Ca4Cl5F3 (Pm) was studied in PET-MAD-S 1.6 (machine-learned potential), where its bulk modulus equals 32 GPa.
Mg2SnS3 (P-3m1) was studied in DFT-PBEsol, where its bulk modulus equals 72 GPa.
Pt3GeSi2 (Cm) was studied in DFT-PBEsol (remark: doubtful: it relaxed to a cell whose proportions differ from the given one's by over 8%), where its bulk modulus equals 139 GPa.
Within DFT (LDA), BaCu₂ (P6/mmm) is found to have a bulk modulus of 53 GPa.
Within DFT-PBEsol, CaPtGaAl₂ (I4mm) is found to have a bulk modulus of 86 GPa.
ordered WGe₀.₅Si₁.₅ (P4/nmm) was studied in PET-OMAD-S (machine-learned potential), where its bulk modulus equals 208 GPa.
Within DFT-PBEsol, BaHgAsH (P4/nmm) is found to have a bulk modulus of 41 GPa.
Within HISS, Mn3Pb (Pm-3m) (remark: not the ground state) is found to have a bulk modulus of 47 GPa.
Within SevenNet-0 (machine-learned potential), Ta₂SbAsO₁₀ (P4̄) is found to have a bulk modulus of 62 GPa.
Within PET-OMat-S (machine-learned potential), Zr₂ZnN (Cmcm) is found to have a bulk modulus of 128 GPa.
YPtNi (Imma) was studied in DFT-PBEsol, where its bulk modulus equals 160 GPa.
Within rev-vdW-DF2, LiScAuAl (F4̄3m) is found to have a bulk modulus of 95 GPa.
Within SevenNet-0 (machine-learned potential), K₂PbHfTe₄ (P2/m) is found to have a bulk modulus of 23 GPa.
Ag₅InO₄ (P2/m) was studied in SevenNet-l3i5 (machine-learned potential) (remark: doubtful: it relaxed to a cell whose proportions differ from the given one's by over 8%), where its bulk modulus equals 95 GPa.
InB3P3Sb (P3m1) was studied in DFT-HSE06, where its bulk modulus equals 109 GPa.
Within DFT-HSE06, TaRh2Ga (I4/mmm) is found to have a bulk modulus of 249 GPa.